Computed values

Task: estimate the r2SCAN result for orthorhombic ZrFeSi (No. 62) (no spin).
Answer: formation energy -0.63 eV per atom

Task: estimate the r2SCAN result for Heusler ScPd2Pb.
Answer: bulk modulus 122 GPa

Q: What does r2SCAN give for a (0001) slab of hexagonal ScCrC2 (No. 194)?
A: The surface energy is 2.61 J/m².

Q: What does r2SCAN+U give for triclinic Tl2Fe2HfMo6O24 (No. 2)?
A: The bulk modulus is 21 GPa.

Q: What does r2SCANh give for orthorhombic Mg16Zn16SeS31 (No. 44)?
A: The formation energy is -1.33 eV per atom.

Q: What does r2SCAN+rVV10 give for a (100) slab of orthorhombic Mg3Hg12RuS16 (No. 42)?
A: The surface energy is 0.45 J/m².

Task: estimate the r2SCAN result for the (210) surface of Zr4NbTe4 (I4/m).
Answer: surface energy 0.55 J/m²

Q: What does r2SCAN give for the (011) surface of Hf5Zr5Ga6 (Amm2)?
A: The surface energy is 1.93 J/m².

Task: estimate the DD-r2SCANH with spin-orbit coupling result for chalcopyrite lithium thioindate (No. 122).
Answer: excess of the least direct gap over the band gap by DD-r2SCANH 0.00 eV

Task: estimate the PBEsol result for Ruddlesden-Popper Sr3Mo2O7 (No. 139).
Answer: formation energy -2.55 eV per atom

Q: What does r2SCAN give for ZnAl2O4 spinel (Fd-3m)?
A: The binding energy of a hydrogen-like donor is 88.9 meV, the orbital radius of a hydrogen-like donor is 9.4 Å and the static permittivity that screens a point charge is 8.6.

Q: What does r2SCAN with spin-orbit coupling give for chalcopyrite CaGeN2?
A: The spin splitting at the valence edge in r2SCAN is 0.000 meV, the linear coefficient of the valence edge's spin splitting in r2SCAN is 0.01 eV Å, the share of Rashba's pattern in the valence edge's spins in r2SCAN is 0.00 %, the spin splitting at the conduction edge in r2SCAN is 0.000 meV and the linear coefficient of the conduction edge's spin splitting in r2SCAN is 0.00 eV Å.